Q: What does r²SCAN molecular dynamics give for the recoil ejection of Cu from the surface of clean Cu(100) surface after addition of 3.9 Cl/nm² (kick along the outward normal to the Cu atom, which has 8 Cu-Cu and 1 Cu-Cl bonds to the surface and lies 1.69 Å below the highest atom, 1.01 nm² cell at 0 K) (remark: not checked against measurements)?
A: The estimated outward kinetic energy of the ejected Cu atom after a recoil of 5.417 eV is 0.03 eV, the estimated outward kinetic energy of the ejected Cu atom after a recoil of 5.715 eV is 0.37 eV and the estimated outward kinetic energy of the ejected Cu atom after a recoil of 6.438 eV is 1.12 eV.